Calculated properties

## polar Pca2₁ phase of ZrO2 with 6.25 cat.% Ti, (001) film at 0% biaxial strain, one quasi-random Zr30Ti2O64 cell, uniform polarization reversal through the tetragonal structure
DFT-PBEsol results
remark: not checked against measurements
polarization switching barrier: 41.5 meV per formula unit
energy of the polarization-reversed state with respect to the starting state, for a fixed dopant arrangement: 2.5 meV per formula unit
P_s along c (ΔP/2): 53.7 μC cm⁻²

## clean (0001) surface of ruthenium, reaction MoO2Cl2 → MoOCl2* + O* at a full inhibitor layer of bis(dimethylamino)dimethylsilane (bound by SiMe2(NMe2)2 → SiC6H17N2* + ½ H2; 1.9 per nm²), 1.57 nm² cell
r2SCAN+rVV10 results
remark: the inhibitors move aside, over an unknown barrier
Bader charge of the reacting Ru atom at the transition state: 0.19 e
Bader charge of the reacting Mo atom at the transition state: 1.70 e
Bader charge of the reacting O atom at the transition state: -0.98 e

## a shorted capacitor of wurtzite Al0.67Sc0.33N (0001) between Al(111) electrodes, 8 cation planes thick, ordered alloy with zigzag chains of the rarer cation, fcc Al strained to fit the film, abrupt single-domain model, with 1/3 O added for each outermost cation at its top interface, polarized toward the top interface
TASK on r2SCAN+rVV10 geometries results
remark: not checked against measurements; an electrode reconstructed
out-of-plane electric field E_z inside the film (negative if antiparallel to P): -0.9 MV/cm

## In vacancy with added H near the amorphous HfO2/amorphous In2O3 interface, 3.0 Å into the amorphous In2O3 from interface 1
HISS results
remark: one site in one model; a metastable level in HSE06; the glass itself may hold the carrier; includes a wider rearrangement of the stack; its depth differs with its charge; the same calculation in HSE06 missed its lab check
ε(+2/+1) − E_VBM, a-In2O3: 1.99 eV

## Al2O3 on InGaZnO4 (both amorphous), O atom (bonded to 3 Al at 1.75 to 2.02 Å; 2.8 Å from the defect's centre; 3.1 Å into the amorphous Al2O3 from the interface) at an O vacancy (charge 0; 2.0 Å into the amorphous Al2O3 from the interface) in a stack
PBEsol ΔSCF on HSE06 geometries results
remark: atoms' shifts narrowly missed their lab check; one small model of the interface; includes a wider rearrangement of the stack; not converged with the cell's size
E_B(O 1s, with defect) − E_B(O 1s, same atom without defect): 0.21 eV
initial-state contribution to the O 1s core-level shift relative to the same atom without the defect: 0.48 eV

## host O atom near the interface of a-Al2O3 on a-InGa3Zn2O8, 2.4 Å into the amorphous InGa3Zn2O8 from interface 1, total charge +1, reaction: O-H → H on another O, sought towards the channel's middle
DFT-r2SCAN results
remark: one path at one site in one model; not checked against measurements
reverse energy barrier: 0.16 eV

## two-Si-backed N dangling-bond trap near Si3N4 on polar-face GaN, 5.5 Å into the amorphous Si3N4 from interface 1, the Ga face, (0001), of GaN against Si3N4, total charge 0, reaction: N• + H2 → N-H + H
LC-ωPBE results
remark: one path at one site in one model; an end point may not be fully relaxed; not checked against measurements
energy change from the isolated neutral dangling bond and gaseous H2 to the initial state: 1.10 eV
ΔE_rxn (separated reactants → separated products): -0.46 eV

## ZrO2 (polar orthorhombic, No. 29) doped with Al on 6.25% of cation sites and F on 3.12% of anion sites, stress-free, one quasi-random Zr30Al2O62F2 cell, uniform polarization reversal with oxygen crossing the cation planes, through Pbcm
r2SCAN+rVV10 results
volume per cation site at the transition state: 32.80 Å³
calculated band gap (at the transition state): 4.46 eV

## low-density amorphous structure of InGaZnO4 at 5.53 grams per cubic centimetre, In atom (bonded to 4 O; 3.28 Å from the defect) at an O vacancy holding one H (charge +1; as H on metal; the missing O was bonded to 1 In, 1 Ga and 2 Zn; nearest metals Ga at 1.9 Å, Zn at 2.0 Å, In at 2.3 Å, Zn at 2.6 Å and Ga at 3.5 Å)
DFT-r2SCAN results
remark: such values missed their lab check, which had only other elements; a learned potential made the glass; the sign means little, as η is near 1
¹¹⁵In nuclear quadrupole coupling constant (C_Q): 186 MHz
η_Q: 0.99

## gas-phase reaction WCl5 + Si(NH2)4 → W(NHSi(NH2)3)Cl4 + HCl, second reactant: a molecular model of an amino group; surface modeled: silicon nitride
ωB97M-V//ωB97X-D3(BJ) (ωB97X-V for some structures) results
remark: not checked against measurements; another of the model's groups binds in the highest saddle, which may lie too low; a far lower saddle may exist; strong spin-orbit coupling is left out
transition-state enthalpy at 298 K (relative to the separated reactants, doublet path, step 2 of 2): -47.1 kJ/mol

## NbSi2 (space group P6222, no. 180), silicon-site vacancy
r2SCAN + dilute-defect thermodynamics with r2SCAN vibrations results
remark: this method missed its lab check on diffusion in compounds
base-10 logarithm of the equilibrium number of defects per lattice site at 400 °C in the stoichiometric compound: -17.2
log₁₀ of the thermal-equilibrium defect concentration per lattice site at 400 °C for an 0.2 at.% Nb excess: -9.9
log₁₀ of the thermal-equilibrium defect concentration per lattice site at 400 °C for an 0.2 at.% Si excess: -24.1

## low-cristobalite SiO2(101) (single-silanol coverage: 4.9 nm⁻²), band of the O-H stretch of hydrogen-bonded OH bonded to Si (the lower in wavenumber of 2 such; one mode per cell) at the reacting site after the step O-H* + SiMe2(NMe2)2 → O-SiMe(NMe2)2* + CH4, 1.6 nm² cell
DFT-PBEsol results
remark: the product may have lower forms
average bond length for the stretching mode: 1.060 angstrom